Calculated properties

Crystal  System  Functional  Remark  IAO atomic charge of aluminum in the electronic ground state [e]
amorphous Al2O3 on amorphous InGa3Zn2O8  added Al atom (bonded to 4 O at 1.77 to 1.85 Å; 2.1 Å into the amorphous InGa3Zn2O8 from the interface) at Al on Ga's site (charge 0; 2.1 Å into the amorphous InGa3Zn2O8 from the interface) in a stack  HSE06  one small model of the interface  1.29